Computed values

We ran DFT-LDA on In$_3$PSb$_2$ (space group I4/mmm, #139) (pressurized to 3 GPa) and found that its volume is 23.7 Å³/atom.
When Al$_5$C$_3$P (space group P6$_3$mc, #186) is calculated with PET-MAD-S 1.6 (machine-learned potential), the volume is 13.2 Å³/atom.
When IrNi3Si8 (space group R-3m) is calculated with DFT (PBE), the volume is 14.0 Å³/atom.
We ran DFT (PBE) on TaVC$_2$ (space group P-6m2, #187) and found that its volume is 12.1 Å³/atom.